DFT results

Compound  System  Method  Remark  Result
aqueous cleavage of the Si-P bond of SiH2(OH)-PH2 (a cluster model of phosphorus-doped silicon) by OH⁻ with N(CH3)4⁺  associative reaction path, 1 M etchant as a preformed complex, 3 added explicit waters  PBE0-D3(BJ)/SMD//B3LYP-D4  this method missed its lab check; the change with temperature is unreliable  log10 of the Eyring rate per bond in s⁻¹ (80 °C, 1 mol/L of preassociated etchant) 4.1
reaction in which H₂O₂ in water oxidizes the germanium–silicon bond of the SiGe model cluster GeH(OH)₂-SiH₃  3 extra explicit H2O, [etchant] = 1 M, multistep oxidation pathway  r2SCAN-D4/SMD//B3LYP-D4  this method missed its lab check; ωB97M-V's barriers for Ge and SiGe are far above those from measured etch rates  log10 of the Eyring rate per bond in s⁻¹ (25 °C, 1 mol/L of etchant) 1.4
the aqueous cleavage of the Si-Br bond of Si(SiH3)3-Br (a cluster model of silicon after a halogen's etch) by acid hydrolysis with H3O⁺  1 further explicit water, etchant at 1 mol/L, associative path  PBE0-D3(BJ)/SMD//B3LYP-D4  this method missed its lab check; the change with temperature is unreliable; rough, as its top isn't a saddle; with so few waters the barrier may be far off  log10 of the Eyring rate per bond in s⁻¹ (80 °C, 1 mol/L of etchant) -6.6; log10 of the Eyring rate per bond in s⁻¹ (160 °C, 1 mol/L of etchant) -4.4
rupture of the Si–O bond of Si(OH)₃-OB(OH)₂ (a molecular model of borosilicate glass) by the H₂PO₄⁻ anion in water  3 additional explicit water molecules, 1 M etchant, associative mechanism  PBE0-D3(BJ)/SMD//B3LYP-D4  this method missed its lab check; the change with temperature is unreliable  log10 of the Eyring rate per bond in s⁻¹ (80 °C, 1 mol/L of etchant) 4.3; log10 of the Eyring rate per bond in s⁻¹ (160 °C, 1 mol/L of etchant) 3.9